DFT results

Y4GaPS2 (P2/m) by PET-OMat-S (machine-learned potential) (remark: without LO-TO splitting) -> highest phonon wavenumber at q = 0 (without LO–TO splitting) 292 cm⁻¹
CaNi₄O₈ (R3̄m, No. 166), +0.5% biaxial strain in the (0001) plane by SevenNet-l3i5 (machine-learned potential) (remark: without LO-TO splitting) -> highest phonon wavenumber at q = 0 (without LO–TO splitting) 545 cm⁻¹